Computed values

Ti2AlRuN4 (space group P-6m2) was studied in MS-PBEl, where its density of electronic states g(E) within roughly 0.2 eV on either side of the Fermi level equals 0.342 states/eV per atom.

Within r2SCAN+rVV10, the Co-Cu-Al compound Co$_5$CuAl$_4$ (space group P4/mmm) (at a pressure of 2.5 GPa) is found to have a density of electronic states g(E) within roughly 0.2 eV on either side of the Fermi level of 0.566 states/eV per atom, a spin polarisation in the vicinity of the Fermi level of -53.99 % and a largest local magnetic moment (spin contribution) of 1.020 μB.

Within vdW-DF2, A15 Nb$_3$Ir is found to have a density of electronic states g(E) within roughly 0.2 eV on either side of the Fermi level of 0.734 states/eV per atom.

CuPtNi2Al2 (space group Amm2) (+1.6% uniaxial strain along [001], other dimensions held) was studied in DFT-PBEsol, where its density of electronic states g(E) within roughly 0.2 eV on either side of the Fermi level equals 0.442 states/eV per atom, its strain energy per atom equals 2.447 meV atom⁻¹ and its uniaxial stress σ (positive in tension) equals 3.805 GPa.

the La-Mn-Al compound LaMnAl$_6$ (space group P4/mmm) was studied in DFT-r2SCAN, where its density of electronic states g(E) within roughly 0.2 eV on either side of the Fermi level equals 0.325 states/eV per atom, its spin polarisation in the vicinity of the Fermi level equals -30.18 %, its G$_H$ equals 42.40 GPa, its E$_{VRH}$ equals 107.6 GPa, its elastic stiffness c11 equals 140.3 GPa and its elastic stiffness c12 equals 30.27 GPa.

Fe2Co3PtNi2 (space group Cmmm) was studied in DFT-HSE06, where its density of electronic states g(E) within roughly 0.2 eV on either side of the Fermi level equals 0.284 states/eV per atom, its spin polarisation in the vicinity of the Fermi level equals -34.75 % and its largest local magnetic moment (spin contribution) equals 3.343 μB.

L12 ZrIr$_3$ (space group Pm$\bar{3}$m) (at a pressure of 2 GPa) was studied in SCAN, where its density of electronic states g(E) within roughly 0.2 eV on either side of the Fermi level equals 0.614 states/eV per atom and its avg. Fermi velocity v$_F$ equals 5.495 10⁵ m/s.

the Ti-Ag-Al compound TiAg$_2$Al (space group Fm$\bar{3}$m) was studied in DFT (LDA), where its density of electronic states g(E) within roughly 0.2 eV on either side of the Fermi level equals 0.557 states/eV per atom, its avg. Fermi velocity v$_F$ equals 4.061 10⁵ m/s, its G$_H$ equals 33.90 GPa, its E$_{VRH}$ equals 94.25 GPa, its elastic stiffness c11 equals 150.9 GPa and its elastic stiffness c12 equals 138.7 GPa.

the Nb-Cu-Rh compound Nb$_4$Cu$_3$Rh (space group Pmmm) (using the Nb$_4$Ir$_3$Rh cell parameters) was studied in DFT (LDA), where its density of electronic states g(E) within roughly 0.2 eV on either side of the Fermi level equals 0.876 states/eV per atom.

Within DFT-HSE06, the Hf-Ir-Al compound HfIr$_5$Al$_4$ (space group P4/mmm) (+1.5% [001] uniaxial strain) is found to have a density of electronic states g(E) within roughly 0.2 eV on either side of the Fermi level of 0.120 states/eV per atom.

Within DFT-r2SCAN, WCu5 (space group Amm2) is found to have a density of electronic states g(E) within roughly 0.2 eV on either side of the Fermi level of 0.507 states/eV per atom.

Lu3ScGe4 (space group Cm) (+2% biaxial strain in the (010) plane) was studied in DFT-HSE06 (remark: doubtful: the average over energy may be far from the value at the Fermi level itself, and can even change the other way), where its density of electronic states g(E) within roughly 0.2 eV on either side of the Fermi level equals 0.370 states/eV per atom.

Within DFT (LDA), In$_3$AlN$_2$As$_2$ (space group Pmm2) is found to have a density of electronic states g(E) within roughly 0.2 eV on either side of the Fermi level of 0.170 states/eV per atom.

Within BEEF-vdW, the La-Ag-Pb-Al compound LaAgPb$_2$Al (space group I$\bar{4}$m2) is found to have a density of electronic states g(E) within roughly 0.2 eV on either side of the Fermi level of 0.430 states/eV per atom.

CuS (copper sulfide) (space group P6$_3$/mmc) was studied in DFT-HSE06, where its density of electronic states g(E) within roughly 0.2 eV on either side of the Fermi level equals 0.601 states/eV per atom and its avg. Fermi velocity v$_F$ equals 4.422 10⁵ m/s.

Within DFT-r2SCAN, Mn$_4$N (manganese nitride) (space group Pm$\bar{3}$m) is found to have a density of electronic states g(E) within roughly 0.2 eV on either side of the Fermi level of 0.855 states/eV per atom, a spin polarisation in the vicinity of the Fermi level of -65.79 % and a largest local magnetic moment (spin contribution) of 3.898 μB. In experiments on it, the ordered moment is 4 μB (for Mn, corner site).